Simulation summary

Q: What does r2SCAN+rVV10 give for a-Zr-Hf-O-N (cation ratio Zr:Hf = 85:15, N/(N+O) = 0.09) (remark: a learned potential made the glass)?
A: The material density is 6.161 g cm⁻³, the elastic modulus is 149 GPa, the average coordination number of the cations is 6.45, the mean bond length is 2.137 angstrom and the formation energy relative to the pure elements is -3.47 eV atom⁻¹.